DFT results

Compound, Case, Theory, Remark, Result
amorphous Al2O3 with 7.2 F atoms/nm², "surface Al atom (bonded to F and 4 O, and to F of the adsorbate; 3.4 Å below the adsorbate-free surface's top heavy atom) beside reacted SiF4 (split into F3Si (on Al, F and O) and F (on Al)), adsorbate coverage of 0.90 per nm²", PBEsol ΔSCF on r2SCAN+rVV10 geometries, "its lab check passed, but had no case like this; one small patch, and a learned potential made the glass; the surface is metastable, as it has a lower form; its calibration, in a metal, may not carry over; other products may be lower", "core-level Al 2p3/2 binding energy (from the vacuum level of the adsorbate-free surface, calibrated to one measured line) 81.32 eV"
bare NiAl (110) substrate, "surface Al atom (bonded to 6 Ni and 2 Al, and to F and N of the adsorbate; 0.3 Å above the adsorbate-free surface's top heavy atom) beside reacted NF3 (split into N (on Al and Ni) and 3 × F (on Al)), adsorbate coverage of 1.08 per nm²", PBEsol ΔSCF on r2SCAN+rVV10 geometries, "its lab check passed, but had no case like this; its calibration, in a metal, may not carry over; other products may be lower", "core-level Al 2p3/2 binding energy (from the Fermi level, calibrated to one measured line) 73.09 eV"
bare Al(111), "surface Al atom (bonded to 6 Al, and to Cl of the adsorbate; 0.4 Å above the adsorbate-free surface's top heavy atom) beside reacted HCl (split into Cl (on Al) and H (on Al)), coverage 0.91 per nm²", PBEsol ΔSCF on r2SCAN+rVV10 geometries, "its lab check passed, but had no case like this; other products may be lower", "core-level Al 2p3/2 binding energy (from the Fermi level, calibrated to one measured line) 73.00 eV; core-level Al 2p3/2 binding-energy shift (relative to the substrate's own line) 0.36 eV"
bare AlN(10-10), "surface Al atom (bonded to 3 N, and to O of the adsorbate; 0.1 Å above the adsorbate-free surface's top heavy atom) beside reacted iPrOH (split into C3H7O (on Al) and H (on N)), coverage 1.08 per nm²", r2SCAN ΔSCF on r2SCAN+rVV10 geometries, "its lab check passed, but had no case like this; its calibration, in a metal, may not carry over; other products may be lower", "core-level Al 2p3/2 binding energy (from the vacuum level of the adsorbate-free surface, calibrated to one measured line) 77.89 eV"
bare RuAl (110) substrate, "surface Al atom (bonded to 6 Ru and 3 Al, and to O of the adsorbate; 0.1 Å above the adsorbate-free surface's top heavy atom) beside intact adsorbed EtCOOH, adsorbate coverage of 1.00 per nm²", PBEsol ΔSCF on r2SCAN+rVV10 geometries, "its lab check passed, but had no case like this; its calibration, in a metal, may not carry over", "core-level Al 2p3/2 binding energy (from the Fermi level, calibrated to one measured line) 72.32 eV"
α-cristobalite SiO2(101) with 4.9 single silanols per nm², "Al atom (in C4H10AlO4; bonded to O and C, and to 2 O of the surface) of the adsorbed product of the step O-AlMe(OiPr)* + O3 → O-Al(OiPr)(CH2-OOOH)* (earlier: AlMe2(OiPr) monomer binds at O-H and loses Me as CH4), coverage 0.61 per nm²", HSE06 ΔSCF on r2SCAN+rVV10 geometries, "its lab check passed, but had no case like this; its calibration, in a metal, may not carry over; the product may have lower forms", "core-level Al 2p3/2 binding energy (from the vacuum level of the adsorbate-free surface, calibrated to one measured line) 79.69 eV"
Ru(0001) surface with a 1/4 ML p(2×2) oxygen adlayer in hcp hollow sites, "Al atom (bonded to 3 N, and to O of the surface) of intact adsorbed Al(NMe2)3, adsorbate coverage of 0.99 per nm²", PBEsol ΔSCF on r2SCAN+rVV10 geometries, "its lab check passed, but had no case like this; its calibration, in a metal, may not carry over", "core-level Al 2p3/2 binding energy (from the Fermi level, calibrated to one measured line) 72.96 eV"